1. MgHg5S2Te4 [P3m1, no. 156], -1.2% biaxial strain in the (0001) plane: PBEsol+D3 total energy per atom referenced to zero strain 2.388 meV/atom, half-trace of the in-plane stress tensor (compression negative) -1.105 GPa
2. HfZrTi2As2 [Cmcm, no. 63]: HSE06 (remark: doubtful: it includes the strain energy of another functional's geometry) ΔE relative to the I4mm configuration 0.069 meV/atom
3. TiSi2O6 [C2, no. 5], +3.6% uniaxial strain along [010]: r2SCAN lattice constant a 9.272 Å, b-axis lattice constant 5.087 Å, cell parameter along the c axis 5.655 Å, mass per unit volume 2.490 g/cc, mean nearest-neighbour distance 1.641 Å, distance from oxygen to the closest atom in its first coordination shell 1.619 Å
4. CsRb3Cu2Sn2 [Pm]: N12 average DOS within approximately ±0.2 eV of the Fermi level 0.718 states/eV per atom
5. Ni5GaP [P4/mmm, no. 123]: HSE06 elastic stiffness constant C33 318.4 GPa, elastic stiffness constant C44 107.3 GPa, Hill-averaged Poisson ratio 0.289, aggregate compressional wave velocity V_P 6.351 km s⁻¹, speed of sound (shear waves, polycrystal) 3.462 km s⁻¹, Debye temperature (elastic) 513.4 K
6. ZrPt5Cu2 [I4/mmm, no. 139]: PBEsol bulk modulus 235 GPa
7. Sc4Fe [I4/m, no. 87], -1.5% uniaxial strain along [001]: PET-OMat-S (machine-learned potential) V/N 20.9 Å³/atom
8. scheelite-type YVO4, -1.5% uniaxial strain along [001]: SevenNet-0 (machine-learned potential) total energy per atom referenced to zero strain 1.247 meV/atom, axial stress under uniaxial loading (tensile positive) -2.179 GPa
9. Ca2Ag8BiSb [P-4m2, no. 115], +6.75% shear strain between [100] and [001]: r2SCAN+SOC calculated band-gap energy 0.00 eV
10. Ta2Mn3Al [P4/mmm, no. 123], -2.4% biaxial strain in the (110) plane: PBEsol+DMFT largest screened d-shell local moment in the paramagnetic phase 0.697 μ_B, largest instantaneous d-shell magnetic moment 1.972 μ_B, m*/m_band 1.642
11. Hf3Zr3PtSb2 [P-62m, no. 189]: r2SCAN+rVV10 V/N 21.4 Å³/atom
12. Fe2Au6Ni [C2/m, no. 12]: r2SCAN net spin moment 0.84 μ_B/atom
13. Sb4S3Se3, two-dimensional structure: r2SCAN lattice constant a 3.879 Å, b-axis lattice constant 9.610 Å, mean nearest-neighbour distance 2.541 Å, geometric thickness (center to center of the outermost atoms) 7.051 Å, distance from selenium to the closest atom in its first coordination shell 2.633 Å, largest Se–ligand distance in the first coordination shell 2.870 Å
14. LuGaCl6 [C2], on the lattice of InGaCl6: r2SCAN+D3(BJ) calculated minimum direct band gap 4.206 eV
15. NbSeSH [R3m, no. 160], -1.5% uniaxial strain along [11-20]: r2SCAN+D3(BJ) (remark: doubtful) average electron effective mass 0.69 m0
16. Ti10PdPt [C2/m, no. 12]: r2SCAN+SOC average DOS within approximately ±0.4 eV of the Fermi level 1.280 states/eV per atom
17. Co5Ir [P4/mmm], -1% biaxial strain in the (001) plane: OFR2 average DOS within approximately ±0.2 eV of the Fermi level 1.224 states/eV per atom, spin polarization ratio near the Fermi energy -45.59 %, highest spin magnetic moment among all atomic sites 1.738 μ_B
18. TiNbSi4 [F222, no. 22], -2.4% uniaxial strain along [010]: MACE-MPA-0 (machine-learned potential) total energy per atom referenced to zero strain 7.867 meV/atom, axial stress under uniaxial loading (tensile positive) -7.321 GPa
19. ZrRuZn5 [P4/mmm, no. 123]: PBEsol average DOS within approximately ±0.2 eV of the Fermi level 0.613 states/eV per atom
20. Y3NiIn5 [P-62m, no. 189]: PBEsol (remark: without LO-TO splitting) maximum zone-center phonon frequency (no LO-TO splitting) 174 1/cm
21. CeNiSi [I41md, no. 109]: PBEsol+SOC calculated band-gap energy 0.00 eV
22. MgFePd6 [Cmcm, no. 63]: PBEsol average DOS within approximately ±0.4 eV of the Fermi level 0.899 states/eV per atom, spin polarization ratio near the Fermi energy -21.31 %, highest spin magnetic moment among all atomic sites 3.225 μ_B, ΔE relative to the I4mm configuration 2.453 meV/atom
23. W2Si3C5 [Imm2], -1.5% uniaxial strain along [010]: r2SCAN lattice constant a 3.165 Å, b-axis lattice constant 15.26 Å, cell parameter along the c axis 4.743 Å, mass per unit volume 7.425 g/cc, mean nearest-neighbour distance 1.921 Å, distance from carbon to the closest atom in its first coordination shell 1.891 Å
24. VIn3O6 [R3, no. 146], spins alternating (10-11) planes: HSE06 net spin moment 0.00 μ_B/atom